DFT results

bare molybdenum(110), reaction Mo(cht)(CO)3 → Mo(cht)(CO)3* (between the inhibitors; Mo(cht)(CO)3 = tricarbonyl(cycloheptatriene)molybdenum) at a full inhibitor layer of ethanol (bound by EtOH → C2H5O* + ½ H2; 5.9 per nm²), 1.54 nm² cell; rev-vdW-DF2//r2SCAN+rVV10 (remark: not checked against measurements; the inhibitors move aside, over an unknown barrier); adsorbed-product state energy with respect to the isolated reactants -2.15 eV
the reaction AlI3* + ScBr3* → AlBrI3* + ScBr2* on Al/Sc-terminated Al3Sc(111); r2SCAN+rVV10//rev-vdW-DF2 (remark: this method puts whole depositions too far uphill); reaction energy at infinite separation of the adsorbed species 1.56 eV
elementary step CHOH* + * → HCO* + H* on Ru(0001); rev-vdW-DF2 (remark: not checked against measurements); reaction energy at infinite separation of the adsorbed species -0.62 eV
clean IrO2(110), etch step ClF3(g) → ClF (near the surface, with no covalent bond to it) + 2 F (each on 1 Ir) (ClF3 breaking its Cl-F bond), 1.20 nm² cell; rev-vdW-DF2//r2SCAN+rVV10 (remark: not checked against measurements; a structure isn't fully relaxed; its electronic state is in doubt); E(product) − E(separated reactants) -4.76 eV
Ta(NH2)Br3* → TaBr3* + NH2* on TaN(10-11) (ε phase, N-term.); rev-vdW-DF2 (remark: this method puts whole depositions too far uphill); reaction energy at infinite separation of the adsorbed species -0.56 eV
step in which adsorbed HCOOH and adsorbed F react to give adsorbed HCOO and adsorbed HF on Rh(111); rev-vdW-DF2 (remark: not checked against measurements); reaction energy at infinite separation of the adsorbed species -0.41 eV
I elimination from cyclo[C(CH3)(SiI)CHCHCHCH]* to give cyclo[C(CH3)(Si)CHCHCHCH]* + I* on the Si-terminated (011) face of PtSi (b < a < c); optB88-vdW//rev-vdW-DF2 (remark: not checked against measurements); reaction energy at infinite separation of the adsorbed species -0.33 eV
the reaction SiI2OC(CH3)(CHC(CH3)(O))* → acac* + SiI2* on Ru/Si-terminated CsCl-type RuSi(110), acac: acetylacetonate; optB88-vdW//rev-vdW-DF2 (remark: not checked against measurements); reaction energy at infinite separation of the adsorbed species 0.73 eV
conversion of Al(N(CH3)2)3 and RuCl4 into Al(N(CH3)2)3Cl and RuCl3 (all adsorbed) on the aluminum-terminated (100) face of RuAl; RPBE//rev-vdW-DF2 (remark: this method puts whole depositions too far uphill; a bond is so stretched that an adsorbate may be little more than its pieces); reaction energy at infinite separation of the adsorbed species -0.26 eV
W(110) at a terrace loading of 5.3 Cl/nm², etch step *WO2Cl + *Cl → WO2Cl2(g) (the W is an adatom, and takes Cl from the terrace), 1.13 nm² cell; RPBE//r2SCAN+rVV10 (remark: not checked against measurements); ΔE_rxn including desorption of the products 2.11 eV; ΔEr for forming the adsorbed products, before they desorb 0.98 eV; product desorption energy 1.13 eV; reaction energy to the most stable adsorbed product state found -0.26 eV; desorption energy of the gas-phase product from its most stable adsorbed configuration found 2.37 eV
Re(0001) with 1.0 O per nm² on its terrace, etch step *ReO + *O → ReO2(g) (the Re is an adatom, and takes O from the terrace), 1.05 nm² cell; RPBE//r2SCAN+rVV10 (remark: not checked against measurements); ΔEr for forming the adsorbed products, before they desorb 0.42 eV; reaction energy to the most stable adsorbed product state found -0.16 eV
step in which adsorbed WCl6 and adsorbed SiH3 react to give adsorbed WCl5 and adsorbed SiH3Cl on Si-terminated tetragonal WSi2(112); optB88-vdW//rev-vdW-DF2 (remark: this method puts whole depositions too far uphill); reaction energy at infinite separation of the adsorbed species -0.19 eV
methylated amorphous SiO2 (a model of SiOCH), with 2.8 Si-CH3 and 1.4 OH per nm², reaction OH* + MeSO3H → O3SMe* + H2O (MeSO3H = methanesulfonic acid), 1.45 nm² cell; HSE06-D3(BJ)//r2SCAN+rVV10 (remark: not checked against measurements; one patch of a glass that a learned potential made; the slab may have a lower form); adsorbed-product state energy with respect to the isolated reactants -0.71 eV; reaction energy between isolated reactants and isolated products -0.32 eV; desorption energy of the gaseous by-product 0.40 eV
reaction Ir(chd)* + O* → Ir* + cyclo[CH(O)CHCH2CH2CHCH]* on Ir(111), chd: 1,3-cyclohexadiene; rev-vdW-DF2 (remark: this method puts whole depositions too far uphill); reaction energy at infinite separation of the adsorbed species 1.05 eV
step Si2H6* + I* → SiH3SiH2* + HI* on Mo3Si(110) with Si termination; rev-vdW-DF2 (remark: not checked against measurements; an adsorbate has partly split); reaction energy at infinite separation of the adsorbed species 0.57 eV
otherwise Cl-covered Ge(001) with a (2×1) reconstruction, reaction BH3(g) → BH2* + H* (dissociative adsorption) at the two atoms of one dimer (bare Ge and bare Ge), 2.56 nm² cell; HSE06-D3(BJ)//r2SCAN+rVV10 with a ωB97M-V cluster correction (remark: not checked against measurements; other bonds change too); energy of the product relative to the separated reactants -1.55 eV